B20 CoSi, +3% isotropic strain within the (110) plane
functional: r2SCAN
total energy per atom referenced to zero strain: 25.14 meV per atom
average of the two in-plane principal stresses (tension taken as positive): 12.22 GPa

Ag6 Al5 Ti1 [Cmmm], +1.5% isotropic strain within the (001) plane
functional: EAM (force field)
total energy per atom referenced to zero strain: 1.899 meV per atom
average of the two in-plane principal stresses (tension taken as positive): 1.145 GPa

zinc-blende GaN [F-43m], -1.6% uniaxial strain along [110]
functional: MACE-MPA-0 (machine-learned potential)
total energy per atom referenced to zero strain: 2.364 meV per atom
longitudinal stress in uniaxial tension (+) or compression (−): -4.066 GPa

Ge2 Hf1 O8 Ti1 [Imm2], +1.5% isotropic strain within the (001) plane
functional: BEEF-vdW
total energy per atom referenced to zero strain: 4.224 meV per atom
average of the two in-plane principal stresses (tension taken as positive): 4.375 GPa

Al2 Nd1 Ni1 [Cmcm], ε_[001] = -1%, uniaxial
functional: PET-OMat-S (machine-learned potential)
total energy per atom referenced to zero strain: 0.545 meV per atom
longitudinal stress in uniaxial tension (+) or compression (−): -0.909 GPa

Cu5 Ni1 Pt4 [P4/mmm], (001) biaxial strain, ε∥ = +2%, ε⊥ = 0
functional: PET-OMat-S (machine-learned potential)
total energy per atom referenced to zero strain: 12.49 meV per atom
average of the two in-plane principal stresses (tension taken as positive): 7.118 GPa

Cu6 Mo1 O8 [Pm-3], under uniaxial strain of -3.6% in the [110] direction, other dimensions fixed
functional: SevenNet-0 (machine-learned potential)
total energy per atom referenced to zero strain: 6.786 meV per atom
longitudinal stress in uniaxial tension (+) or compression (−): -5.320 GPa

Cu2 In3 Ti3 [P-62m], -0.8% isotropic strain within the (0001) plane
functional: SevenNet-l3i5 (machine-learned potential)
total energy per atom referenced to zero strain: 0.816 meV per atom
average of the two in-plane principal stresses (tension taken as positive): -0.924 GPa

ZrTi7Au2Ag2 [I4mm], +0.75% biaxial strain in the (001) plane
functional: SevenNet-l3i5 (machine-learned potential)
total energy per atom referenced to zero strain: 0.255 meV per atom
average of the two in-plane principal stresses (tension taken as positive): 0.300 GPa

As4 Ga5 P1 [Imm2], (001) biaxial strain, ε∥ = +3%, ε⊥ = 0
functional: r2SCAN
total energy per atom referenced to zero strain: 19.78 meV per atom
average of the two in-plane principal stresses (tension taken as positive): 4.552 GPa

Ba1 Co1 H6 Na1 [F-43m], +1.12% [110]/[001] shear strain
functional: PBEsol
total energy per atom referenced to zero strain: 0.062 meV per atom
tangential stress: 0.155 GPa

Co4 Nb1 Pt1 [F-43m], (001) biaxial strain, ε∥ = +3%, ε⊥ = 0
functional: LDA
total energy per atom referenced to zero strain: 37.86 meV per atom
average of the two in-plane principal stresses (tension taken as positive): 15.24 GPa

C3H3N7O3 [P-1], -1.6% biaxial strain in the (100) plane
functional: rVV10
total energy per atom referenced to zero strain: 0.569 meV per atom
average of the two in-plane principal stresses (tension taken as positive): -0.556 GPa

Cu1 Mn1 O2 [P-1], ε_[100] = +1%, uniaxial
functional: SevenNet-0 (machine-learned potential)
total energy per atom referenced to zero strain: 0.492 meV per atom
longitudinal stress in uniaxial tension (+) or compression (−): 1.238 GPa

Ca3 Mg1 [Cmcm], ε_[001] = +0.75%, uniaxial
functional: MEAM (force field)
total energy per atom referenced to zero strain: 0.204 meV per atom
longitudinal stress in uniaxial tension (+) or compression (−): 0.232 GPa

Br6 Cd1 Pb2 [P-31m], under uniaxial strain of -1.5% in the [11-20] direction, other dimensions fixed
functional: rev-vdW-DF2
total energy per atom referenced to zero strain: 1.052 meV per atom
longitudinal stress in uniaxial tension (+) or compression (−): -0.540 GPa